DFT results

a-VSi2, melt-quenched, ferromagnetic initial moments, static lattice
functional: LDA + Kubo-Greenwood on PBEsol geometries
remark: the same calculation in PBEsol missed its lab check on glasses; such Si-rich glasses come out far too low; not fully relaxed; a learned potential made the glass
residual resistivity of one spin channel alone (spin parallel to the starting moments): 400 μΩ cm
residual resistivity of one spin channel alone (spin antiparallel to the starting moments): 400 μΩ cm

Cu in Fm-3m, Co randomly substituted for Cu, 12.0 for every 100 sites of the host lattice, starting from ferromagnetic order, stationary atoms, mean over transport directions
functional: r2SCAN + Kubo-Greenwood on PBEsol geometries
remark: over 15% unsure, as the sampled cells differ; functionals differ widely on it; from only two cells; this functional tends to overestimate metals' moments
residual resistivity of one spin channel alone (spin parallel to the starting moments): 1.7 μΩ cm
residual resistivity of one spin channel alone (spin antiparallel to the starting moments): 120 μΩ cm

a-Co50Mo50, melt-quenched, ferromagnetic initial moments, static lattice
functional: r2SCAN + Kubo-Greenwood on PBEsol geometries
remark: the same calculation in PBEsol missed its lab check on glasses; this functional tends to overestimate metals' moments; a learned potential made the glass
residual resistivity of one spin channel alone (spin parallel to the starting moments): 220 μΩ cm
residual resistivity of one spin channel alone (spin antiparallel to the starting moments): 260 μΩ cm